{"formula": "Cr2SiO4", "sg": "Fddd, No. 70", "xc": "r2SCAN+U", "convex hull distance ΔE_hull [meV atom⁻¹]": 90, "crystal density [g/cm3]": 4.23}
{"formula": "GeSi2As3(20-1) surface", "sg": "C2/m, No. 12", "case": "outermost layer As, subsurface 2 As", "xc": "r2SCAN+rVV10", "calculated E_g(surface) [eV]": 0.90}
{"formula": "LaMg2NbN4", "sg": "Pmn21, No. 31", "case": "Mg-on-La antisite defect (Mg_La), in the growth that favours it most", "xc": "r2SCAN with HSE06 band edges", "remark": "further charges may be stable", "ΔH_f (E_F = E_VBM + E_g/2) [eV]": 1.06}
{"formula": "ordered Hg0.25Zn0.75Se", "sg": "Pmn21, No. 31", "case": "vacant Se site (Va_Se), site 2a at 0 0.16 0.4", "xc": "DD-RSH-CAM", "remark": "further charges may be stable", "ε(+2/0) − E_v [eV]": 1.01, "E_c − ε(+2/0) [eV]": 1.19}
{"formula": "DyB2C2(100) surface", "sg": "P4/mbm, No. 127", "case": "outermost layer a half layer of Dy, subsurface B", "xc": "r²SCAN", "scalar surface stress ½ Tr f (positive if tensile) [N/m]": 0.1}
{"formula": "cubic BAs(100) surface", "sg": "F-43m, No. 216", "case": "outermost layer a half layer of As, subsurface B", "xc": "r²SCAN", "γ_surf [J/m²]": 2.62}
{"formula": "B2 HoAu(111) surface", "case": "outermost layer a half layer of Au, subsurface Ho", "xc": "r²SCAN", "workfunction [eV]": 3.08}
{"formula": "pyrochlore Lu2V2O7", "sg": "Fd-3m", "case": "(111) surface, ending in 3 O over O and, on the other side, ending in 3 O over LuV3", "xc": "r²SCAN", "average surface formation energy [J/m²]": 0.97, "isotropic part of the mean tensile surface stress [N/m]": 2.2}
{"formula": "MgNi6Si6", "sg": "P6/mmm", "case": "(0001) surface, ending in MgSi2 over 3 Ni", "xc": "r²SCAN", "workfunction [eV]": 4.32}
{"formula": "Li5TaO5", "sg": "C2/m, No. 12", "case": "Co substituting for Li (Co_Li), site 4i at 0.29 0 0.15, in the growth that favours it most", "xc": "r2SCAN with HSE06 band edges", "ΔH_f (E_F = E_VBM + E_g/2) [eV]": 0.73}
{"formula": "AgNiF3(001) surface", "sg": "Cmcm, No. 63", "case": "outermost layer AgF, subsurface F, from the bulk band edges", "xc": "r2SCAN+U", "CBM depth below vacuum [eV]": 4.11}
{"formula": "MgGa2SnAs4", "sg": "I-42m, No. 121", "case": "C substituting for As (C_As)", "xc": "DD-RSH-CAM", "ε(0/−1) − E_v [eV]": 0.03, "E_c − ε(0/−1) [eV]": 1.29}
{"formula": "half-Heusler VRuSb", "sg": "F-43m, No. 216", "case": "Sn substituting for Sb (Sn_Sb), in the growth that favours it most", "xc": "r2SCAN with HSE06 band edges", "E_f(q = 0, E_F = E_VBM) [eV]": 1.08, "E_f(q = -1, E_F = E_VBM) [eV]": 1.09}
{"formula": "La2Cu2O5(111) surface", "sg": "Pbam, No. 55", "case": "outermost layer O (out of LaCuO), subsurface La, Cu, O, O, LaCu (out of LaCuO) and O", "xc": "r²SCAN", "m_loc of the uppermost Cu sites [Bohr magnetons]": 0.53}
{"formula": "Rh2WO6", "sg": "P42/mnm", "case": "(001) surface, ending in Rh over 2 O", "xc": "r²SCAN", "workfunction [eV]": 4.29}
{"formula": "C", "sg": "Fd-3m", "case": "Sn on C's site next to interstitial H", "xc": "HSE", "remark": "shallow levels aren't counted", "highest stable charge state q_max [e]": 1, "minimum stable charge [e]": -1}